Crystal & Space group & Theory & Result \\
\hline
LiB$_5$O$_7$(OH)$_2$ & #14 & DFT-r2SCAN & ⟨V$_{Bader}$⟩(Li) 3.3 Å3; ⟨V$_{Bader}$⟩(H) 1.7 Å3; ⟨V$_{Bader}$⟩(B) 1.5 Å3; ⟨V$_{Bader}$⟩(O) 17.0 Å3 \\
Tl$_2$PuF$_6$ & #136 & DFT-r2SCAN & hole effective mass in the ab plane 42 m_0; hole effective mass along the c axis 14 m_0 \\